At the r2SCAN+SOC level, Ti4Ta4C7N (space group I-42m, tetragonal) (intermediate pair) (remark: doubtful: it includes the strain energy of another functional's geometry) shows a pair binding energy (negative = bound) of 0.147 eV.
At the PBEsol level, BaAu2GaSi (space group P4/nmm, tetragonal) (remark: without LO-TO splitting) shows a highest phonon wavenumber at q = 0 (without LO–TO splitting) of 288 cm-1.
According to MACE-MPA-0 (machine-learned potential), In3Bi3TeSe5 (space group Cm, monoclinic) has a compression modulus of 29 GPa.
At the HSE06 level, the (110) surface of MgScPtAu (space group F-43m, cubic) (t_film = 9.2 Å) shows a calculated band gap Eg of 0.00 eV.
At the PET-OMat-S (machine-learned potential) level, the neutral Sn_Au defect in Ag2AuSn (space group P4/mmm, tetragonal) (relative to the pure elements, supercell of 32 atoms) shows a defect formation enthalpy ΔHf of 0.59 eV.
At the PET-OMat-S (machine-learned potential) level, In substituting for Sc in NiAs-type ScTe (space group P63/mmc) (1 in 18) shows a substitution energy of 1.94 eV.
According to HSE06, the (100) surface of SrInP (space group P4/nmm, tetragonal) (t_film = 10.7 Å) (remark: doubtful: it includes the strain energy of another functional's geometry) has a γ_surf of 0.75 J/m^2.
At the r2SCAN level, the neutral F_i defect in NbVF6 (space group Fm-3m, cubic) (calculated in a cell of 32 atoms) (remark: not the ground state; doubtful: the run may have ended in a false, metastable or unconverged electronic or spin state) shows a N(E) within ~0.4 eV of EF of 0.480 states/eV per atom and a spin polarization around the Fermi energy of -54.80 %.
According to PBEsol, CdZn2STe2 (space group C222, orthorhombic) has a compression modulus of 59 GPa.
At the r2SCAN level, the neutral V_Sn defect (6-fold site) in tritin tetroxide (space group Pbam, orthorhombic) (calculated in a cell of 42 atoms) shows a mean outward relaxation of the nearest neighbours around the defect of 0.405 Å and a greatest distance moved by any host atom of 0.713 Å.
At the HSE06 level, a thin film exposing the (10-10) face of TiPdIn (ca. 8 Å thick, outermost indium exchanged for zinc) shows a N(E) within ~0.2 eV of EF of 0.713 states/eV per atom.
According to PBEsol, ordered HgSe0.2Te0.8 (space group I-4, tetragonal) has an enthalpy of formation of -0.13 eV atom⁻¹.
According to r2SCAN+SOC, Sc8Ta (space group I4/mmm) has a calculated band gap Eg of 0.00 eV.
According to TM, the neutral Ar_i defect in ScHfSb (space group P4/nmm, tetragonal) (calculated in a cell of 24 atoms) has a N(E) within ~0.4 eV of EF of 0.705 states/eV per atom.
At the r2SCAN level, the neutral V_Sr defect in SrCo2Zn3 (space group P6/mmm, hexagonal) (calculated in a cell of 36 atoms) shows a mean outward relaxation of the nearest neighbours around the defect of -0.045 Å and a greatest distance moved by any host atom of 0.183 Å.
According to LDA, Zr substituting for Y in KYSiS4 (space group P21) (1 in 4) has a M_tot per cell of 0.999 Bohr magnetons and a highest spin magnetic moment among all atomic sites of 0.512 Bohr magnetons.
According to HSE12s, the (010) surface of Mn2Ta2O7 (space group C2/m) (8.9 Å film) (remark: not the ground state) has a highest spin magnetic moment among all atomic sites of 4.638 Bohr magnetons.
At the PET-OMat-S (machine-learned potential) level, Eu substituting for Sr in SrSi2 (space group R-3m) (1 in 8) shows a substitution energy of -0.23 eV.
According to r2SCAN+D3(BJ)-ATM, the neutral Zn_Te defect (site 5 of 5) in Mg2Zn4SeTe5 (space group P3m1, trigonal) (relative to the pure elements, supercell of 36 atoms) has a defect formation enthalpy ΔHf of 4.14 eV.
According to vdW-DF2, TaNb2W2Si10 (space group Fmmm, orthorhombic) (remark: doubtful: it includes the strain energy of another functional's geometry) has an enthalpy of formation of 0.05 eV atom⁻¹.
At the OFR2 level, the neutral Sc_La defect in LaScPd6 (space group P4/mmm, tetragonal) (relative to the pure elements, supercell of 32 atoms) (remark: doubtful: it includes the strain energy of another functional's geometry) shows a defect formation enthalpy ΔHf of 0.10 eV.
At the PBEsol level, SnGeSiO6 (space group P312) (remark: without LO-TO splitting) shows a highest phonon wavenumber at q = 0 (without LO–TO splitting) of 756 cm-1.
At the PBEsol level, LiSnBr3 (space group P21/m, monoclinic) shows an average volume per atom of 31.0 Å^3/atom.
According to v2-sregTM, O substituting for N (next to 3 Nb and 3 Ti) in Ti2Nb2CN3 (space group C2/m) (16.7% O) has a N(E) within ~0.4 eV of EF of 0.364 states/eV per atom.